Calculated properties

dissociative electron ionisation of an isolated SiF(OH) molecule giving neutral Si(OH), F⁺ and 2 outgoing electrons by ωB97M-V//ωB97X-D3(BJ) (remark: not checked against measurements) -> thermochemical threshold energy at 0 K 24.02 eV
gas-phase ion-pair formation e⁻ + MgCl(OMe) → MgCl⁻ + OCH3⁺ (rearranged) + e⁻ by B2GP-PLYP-D3(BJ)//ωB97X-D3(BJ) (remark: not checked against measurements) -> thermochemical threshold energy at 0 K 9.72 eV
the gas-phase ion-pair formation e⁻ + MoOClI → MoClI⁺ + O⁻ + e⁻ by PBE0-D3(BJ)//ωB97X-D3(BJ) (remark: not checked against measurements) -> thermochemical threshold energy at 0 K 13.39 eV
gas-phase dissociative electron attachment e⁻ + Zn(OH)(dmap) → Zn(OH) + dmap⁻, dmap: 1-dimethylamino-2-propoxo by ωB97M-V//ωB97X-D3(BJ) (remark: not checked against measurements) -> thermochemical threshold energy at 0 K 2.44 eV
gas-phase dissociative ionization e⁻ + Zr(MeCp)2(OMe) → Zr(MeCp)(OMe) + MeCp⁺ + 2 e⁻ by r2SCAN-D4//ωB97X-D3(BJ) (remark: not checked against measurements; a ground state's spin is unsure) -> thermochemical threshold energy at 0 K 12.01 eV
the gas-phase dissociative electron attachment e⁻ + NbO(OMe) → Nb(OMe) + O⁻ by PBE0-D3(BJ)//ωB97X-D3(BJ) (remark: not checked against measurements) -> thermochemical threshold energy at 0 K 5.90 eV
gas-phase dissociative ionization e⁻ + Ge(OEt) → Ge + OEt⁺ (rearranged) + 2 e⁻ by PBE0-D3(BJ)//ωB97X-D3(BJ) (remark: not checked against measurements; an atom's spin-orbit lowering may be too small) -> thermochemical threshold energy at 0 K 9.94 eV
gas-phase dissociative ionization e⁻ + BBr3(py) → BBr3 + pyridine⁺ + 2 e⁻, py: pyridine by PBE0-D3(BJ)//ωB97X-D3(BJ) (remark: not checked against measurements) -> thermochemical threshold energy at 0 K 10.23 eV
gas-phase dissociative ionization e⁻ + GeMe2Cl → GeMe2⁺ + Cl + 2 e⁻ by B2GP-PLYP-D3(BJ)//ωB97X-D3(BJ) (remark: not checked against measurements) -> thermochemical threshold energy at 0 K 10.95 eV
SH⁻ + SiF₂ fragmentation channel in DEA to gaseous SiF₂(SH) by B2GP-PLYP-D3(BJ)//ωB97X-D3(BJ) (remark: not checked against measurements) -> thermochemical threshold energy at 0 K -0.40 eV
gas-phase electron–AlFBr₂ collision process yielding the AlFBr⁺ fragment ion, a neutral Br atom and 2 free electrons by PBE0-D3(BJ)//ωB97X-D3(BJ) (remark: not checked against measurements) -> thermochemical threshold energy at 0 K 12.27 eV
the gas-phase ion-pair formation e⁻ + TaO(OH)2 → TaO(OH)⁺ + OH⁻ + e⁻ by PBE0-D3(BJ)//ωB97X-D3(BJ) (remark: not checked against measurements) -> thermochemical threshold energy at 0 K 11.42 eV
gas-phase dissociative ionization e⁻ + ZnMeEt → ZnEt⁺ + CH3 + 2 e⁻ by ωB97M-V//ωB97X-D3(BJ) (remark: not checked against measurements) -> thermochemical threshold energy at 0 K 10.09 eV
the gas-phase dissociative ionization e⁻ + Ru(acac)(cod) → Ru(acac)⁺ + cod + 2 e⁻, acac: acetylacetonato, cod: 1,5-cyclooctadiene by r2SCAN-D4//ωB97X-D3(BJ) (remark: not checked against measurements) -> thermochemical threshold energy at 0 K 10.58 eV
Ca⁺ + O₂CH⁻ ion-pair channel in electron collisions with gas-phase Ca(O₂CH) by r2SCAN-D4//ωB97X-D3(BJ) (remark: not checked against measurements) -> thermochemical threshold energy at 0 K 7.43 eV
the gas-phase dissociative electron attachment e⁻ + CHI → CI⁻ + H by CCSD(T)//ωB97X-D3(BJ) (remark: not checked against measurements; a ground state's spin is unsure; spin-contaminated) -> thermochemical threshold energy at 0 K 1.72 eV
gas-phase dissociative electron attachment e⁻ + Ir(Me-amd)(CO)2 → Ir(Me-amd)(CO)⁻ (rearranged) + CO, Me-amd: N,N'-dimethylacetamidinato by PBE0-D3(BJ)//ωB97X-D3(BJ) (remark: not checked against measurements) -> thermochemical threshold energy at 0 K 1.76 eV
the gas-phase dissociative ionization e⁻ + CClBr2 → CBr2⁺ + Cl + 2 e⁻ by B2GP-PLYP-D3(BJ)//ωB97X-D3(BJ) (remark: not checked against measurements) -> thermochemical threshold energy at 0 K 11.63 eV
the gas-phase dissociative electron attachment e⁻ + InMe(SiMe3) → InMe⁻ + SiMe3 by PBE0-D3(BJ)//ωB97X-D3(BJ) (remark: not checked against measurements) -> thermochemical threshold energy at 0 K 0.89 eV
electron-induced heterolytic cleavage CoOBr₂ → CoOBr⁺ + Br⁻ with isomerization of the cation in the gas phase by r2SCAN-D4//ωB97X-D3(BJ) (remark: not checked against measurements) -> thermochemical threshold energy at 0 K 9.26 eV
the gas-phase ion-pair formation e⁻ + CH3CF=CH2 → CH2CFCH2⁺ + H⁻ + e⁻, parent molecule: 2-fluoropropene by CCSD(T)//ωB97X-D3(BJ) (remark: not checked against measurements) -> thermochemical threshold energy at 0 K 11.60 eV
dissociative electron ionisation of an isolated C₄F₁₀ molecule giving neutral CF₃CFCF₂CF₃, F⁺ and 2 outgoing electrons, parent molecule: decafluorobutane by ωB97M-V//ωB97X-D3(BJ) -> thermochemical threshold energy at 0 K 22.34 eV
the gas-phase dissociative ionization e⁻ + Mo(cod)(CO) → Mo(CO)⁺ + cod + 2 e⁻, cod: 1,5-cyclooctadiene by ωB97M-V//ωB97X-D3(BJ) (remark: not checked against measurements; far from the other functionals) -> thermochemical threshold energy at 0 K 8.80 eV
dissociative electron ionisation of an isolated SiCl₃Br molecule giving neutral SiCl₃, Br⁺ and 2 outgoing electrons by ωB97M-V//ωB97X-D3(BJ) (remark: not checked against measurements) -> thermochemical threshold energy at 0 K 15.62 eV
gas-phase ion-pair formation e⁻ + CoCp(CO)2 → Co(CO)2⁺ + Cp⁻ + e⁻ by B2GP-PLYP-D3(BJ)//ωB97X-D3(BJ) (remark: not checked against measurements) -> thermochemical threshold energy at 0 K 9.74 eV
the gas-phase dissociative electron attachment e⁻ + SnCl2 → SnCl + Cl⁻ by r2SCAN-D4//ωB97X-D3(BJ) (remark: not checked against measurements) -> thermochemical threshold energy at 0 K 0.40 eV
gas-phase DEA reaction TeF₅ + e⁻ → TeF₄ + F⁻ by B2GP-PLYP-D3(BJ)//ωB97X-D3(BJ) (remark: not checked against measurements) -> thermochemical threshold energy at 0 K -1.73 eV
the gas-phase dissociative electron attachment e⁻ + GaMe2(iPr) → GaMe(iPr) + CH3⁻ by r2SCAN-D4//ωB97X-D3(BJ) (remark: not checked against measurements) -> thermochemical threshold energy at 0 K 3.07 eV
gas-phase dissociative electron attachment e⁻ + SnCl3(acac) → SnCl2(acac)⁻ + Cl, acac: acetylacetonato by r2SCAN-D4//ωB97X-D3(BJ) (remark: not checked against measurements) -> thermochemical threshold energy at 0 K 0.19 eV
gas-phase dissociative ionization e⁻ + Ta(vinyl)Cl4 → Ta(vinyl)Cl3⁺ + Cl + 2 e⁻ by B2GP-PLYP-D3(BJ)//ωB97X-D3(BJ) (remark: not checked against measurements) -> thermochemical threshold energy at 0 K 10.54 eV
gas-phase dissociative electron attachment e⁻ + Si(iBu)Cl3 → SiCl3⁻ + iBu by ωB97M-V//ωB97X-D3(BJ) (remark: not checked against measurements) -> thermochemical threshold energy at 0 K 0.94 eV
the gas-phase dissociative ionization e⁻ + PtF2 → PtF⁺ + F + 2 e⁻ by ωB97M-V//ωB97X-D3(BJ) (remark: not checked against measurements; a ground state's spin is unsure) -> thermochemical threshold energy at 0 K 14.23 eV